First-principles data

Formula & Symmetry & Functional & Result \\
\hline
Ti4ZnSn & Pmmn & r2SCAN meta-GGA & ⟨V$_{Bader}$⟩(Ti) 14.1 Å³; ⟨V$_{Bader}$⟩(Zn) 20.1 Å³; ⟨V$_{Bader}$⟩(Sn) 27.3 Å³ \\
SnInTi$_{6}$ & Amm2, no. 38 & r2SCAN meta-GGA & free-carrier plasma frequency 2.05 eV; root mean square (RMS) electron velocity on the Fermi surface 1.79 ×10⁵ m/s; product of electrical resistivity ρ and carrier mean free path λ 22.8 ×10⁻¹⁶ Ω m²; plasma frequency along the direction where it is lowest 1.55 eV; ω$_{p}$,max 2.50 eV; ρλ product along the best axis 15.3 ×10⁻¹⁶ Ω m² \\